At the ωB97M-V/SMD//B3LYP-D4 with no outer waters level, the aqueous equilibrium [GeF(H2O)2]⁺ + F⁻ ⇌ [GeF2(H2O)] + H2O (remark: this method missed its lab check; the method's mean absolute error on like measurements is 9.3 log units) shows a log10 of the association constant at 25 °C of 24.1 and a standard Gibbs energy of reaction (Δ_rG°) at 25 °C of -137.8 kJ mol⁻¹.
According to r2SCAN-D4/SMD//B3LYP-D4 with 12 explicit outer waters, the reaction of [Bi(C3H4N2)(H2O)7]³⁺ with C3H4N2 in water to yield [Bi(C3H4N2)2(H2O)6]³⁺ and H2O (ligand, in any protonation state: pyrazole) (remark: the same calculation in ωB97M-V/SMD missed its lab check; the method's mean absolute error on like measurements is 2.9 log units) has a log10 of the association constant at 25 °C of 1.1.